Computed values

We ran DFT (r2SCAN) on the (11-20) face of TiP-type zirconium monoarsenide (9.5 Å slab) (remark: doubtful: it includes the strain energy of another functional's geometry) and found that its surface energy is 1.54 J/m2. When a neutral Se interstitial (Se_i) in ordered ZnSe0.5Te0.5 (R3m, #160) (+0.5% equibiaxial strain in (0001) ∥ cubic {111}, supercell size: 28 atoms, pure elemental reservoirs) is calculated with PET-MAD-S 1.6 (machine-learned potential), the formation energy is 1.76 eV. When the (11-20) surface of Al2CS (R3m) (8.6 Å film) is calculated with DFT (PBEsol) (remark: doubtful: it includes the strain energy of another functional's geometry), the surface energy is 1.30 J/m2. When barium lanthanum iron oxide (BaLaFe2O6) (Fm-3m, #225) is calculated with DFT (PBE) (remark: doubtful: it includes the strain energy of another functional's geometry), the formation energy is -2.24 eV/atom. We ran DFT (PBE) on the (110) face of Fe3Co2Pt intermetallic (P4/mmm, #123) (7.8 Å slab) and found that its density of states within about 0.2 eV of the Fermi level is 0.888 states/eV per atom, its spin polarisation near the Fermi level is -57.52 % and its largest spin moment on one atom is 2.988 μB. When the (11-20) face of BeGeAs2 (P3m1, #156) (3.8 Å slab) is calculated with DFT (PBEsol), the ionization energy is 5.60 eV. We ran DFT-LDA on a neutral Sn monovacancy (V_Sn) (site 5 of 5) in ordered Sn2.5Ge0.5C2 (Cm, #8) (30 atoms/cell) and found that its density of states within about 0.4 eV of the Fermi level is 0.256 states/eV per atom. We ran DFT (r2SCAN) on a Ce-for-La substitution (Ce_La) in L12 lanthanum tristannide (1 out of 8) and found that its density of states within about 0.4 eV of the Fermi level is 0.660 states/eV per atom. We ran DFT (PBE) on the (100) face of rutile molybdenum dioxide (P42/mnm, #136) (11.7 Å slab) and found that its work function is 4.68 eV. When MoO2 (P21/c) is measured, the work function is 5.9 eV (photoemission spectroscopy). We ran rev-vdW-DF2 on a 2D sheet of ordered GeS0.5Se0.5 (P21/m, #11) (4L) and found that its mean distance to the nearest neighbour is 2.487 Å, its height between the outermost atoms is 18.93 Å and its mean spacing of the layers is 5.412 Å. We ran PET-OMat-S (machine-learned potential) on a neutral Ba vacancy in Ba3Ac (P63/mmc) (24-atom cell, Ba-rich) and found that its formation energy is 1.01 eV. When a Te-for-Sb substitution (Te_Sb) (site 2 of 2) in Ga3P2Sb (P3m1, #156) (x_Te = 16.7%) is calculated with DFT (r2SCAN), the calculated gap between filled and empty levels is 0.000 eV. When a neutral Te monovacancy (V_Te) (6-fold site) in ordered Sb2Se1.5Te1.5 (P-1, #2) (relative to the pure elements, supercell of 30 atoms) is calculated with PET-MAD-S 1.6+D3(BJ) (machine-learned potential), the formation energy is 1.72 eV. When the (0001) surface of ilmenite-type LiNbO3 (R-3) (4.7 Å film) is calculated with PBE+D2 (remark: doubtful: it includes the strain energy of another functional's geometry), the surface energy is 0.57 J/m2. We ran MACE-MPA-0 (machine-learned potential) on the (100) face of ordered Ge0.5Sn0.5O2 (Cmmm, #65) (9.8 Å slab) and found that its surface energy is 1.03 J/m2. When the (100) face of indium aluminum arsenide (In2AlAs3) (I-4m2, #119) (4.3 Å slab) is calculated with RPBE+D3 (remark: doubtful: it includes the strain energy of another functional's geometry), the surface energy is 0.57 J/m2.